Computed values

the displacement of H₂O from [Cr(NH₃)₃(H₂O)₃]³⁺ by NH₃ to form [Cr(NH₃)₄(H₂O)₂]³⁺ in aqueous solution was studied in ωB97M-V/SMD//B3LYP-D4 with 12 explicit outer waters (remark: this method missed its lab check; the method's mean absolute error on like measurements is 1.8 log units), where its binding constant expressed as log10 K at 25 °C equals 3.9 and its standard reaction Gibbs energy at 25 °C equals -22.4 kJ mol⁻¹.

Within r2SCAN + Boltzmann transport with a constant mean free path, InRuSc₂ (space group P4/mmm, tetragonal) (r2SCAN structure) (remark: this method missed its lab check) is found to have an ordinary low-field Hall coefficient R_H for B ∥ a at 295 K (negative for electrons) of 3.00 ×10⁻¹⁰ m³/C, a R_H (ordinary, B → 0, B ∥ c, T = 295 K, negative if electron-like) of 9.27 ×10⁻¹⁰ m³/C and an ordinary ⟨R_H⟩ (295 K, B → 0, orientation average) of 5.09 ×10⁻¹⁰ m³/C.

Within rev-vdW-DF2 with HSE06 band edges, Ta on Mo's site in 2H-MoSe2 (space group P63/mmc) (with the pure elements as reservoirs) (remark: not checked against measurements) is found to have a defect formation energy E^f for a mid-gap Fermi level of -0.77 eV and a favored charge state for the Fermi level at the gap center of -1 e.

Within DFT-r2SCAN, a vanadium interstitial defect in germanium (net spin 3 μB at charge +2 and 4 μB at charge +1) (remark: this method missed its lab check) is found to have an E(2+/1+) - E_VBM of 0.17 eV and an E_CBM - E(2+/1+) of 0.28 eV.

the gas-phase reaction P(OtBu)3 + NH3 → P(NH2)(OtBu)2 + tBuOH was studied in ωB97M(2)//PBE0-D3(BJ) (remark: not checked against measurements), where its ΔrH(298 K) equals 35.4 kJ mol⁻¹.

Within ωB97M-V//r2SCAN+rVV10, Sn(NMe2)4 adsorbed on bare MgO(100) (coverage 0.71 per nm², intact) (remark: not checked against measurements) is found to have an adsorption energy, negative when adsorption is favourable of -1.84 eV.

Within CCSD(T)//ωB97X-D3(BJ), gaseous InH2(NEt2) (name: (diethylamido)dihydridoindium) (remark: not checked against measurements) is found to have a vertical IP of 7.85 eV, an adiabatic IP of 7.26 eV, an electron affinity (adiabatic) of 0.46 eV and an anion VDE of 1.16 eV.

A Ga atom (neighbours O at 1.83, 1.86, 1.88 and 1.89 Å; nearest metal Ga at 3.10 Å; 2.83 Å from the defect) at interstitial H (charge 0; as H on metal; nearest metals Zn at 1.8 Å, Ga at 2.5 Å, Ga at 2.6 Å, Ga at 2.8 Å and Zn at 2.9 Å) in amorphous InGaZnO4 was studied in LAK on r2SCAN geometries (remark: a learned potential made the glass; the structure isn't a minimum in HSE06; the isotropic part lacks core polarization; this form is never the stable one in HSE06), where its A_iso(⁶⁹Ga) equals -23.1 MHz, its principal hyperfine parameter A_ii(⁶⁹Ga), smallest by absolute value equals -22.3 MHz, its intermediate-magnitude principal value of the ⁶⁹Ga hyperfine tensor equals -22.5 MHz and its ⁶⁹Ga hyperfine principal value (largest in magnitude) equals -24.7 MHz.